{"compound": "amorphous In-Zn-O with In:Zn = 1:2", "system": "O atom (bonded to 4 Zn; 2.83 Å from the defect) at interstitial H (charge +1; as a hydroxyl; nearest metals Zn at 2.5 Å, In at 2.6 Å, Zn at 2.6 Å, Zn at 2.6 Å and In at 3.0 Å)", "method": "r²SCAN", "remark": "not checked against measurements; a learned potential made the glass; includes a lasting rearrangement of the glass; without the cell's charged background, about 0.2 eV higher per unit of positive charge; with the core hole its sign may differ", "initial-state O 1s core-level binding energy shift relative to the O average in the defect-free film [eV]": -0.22, "initial-state oxygen 1s core-electron binding energy minus that of the same atom without the defect [eV]": -0.62}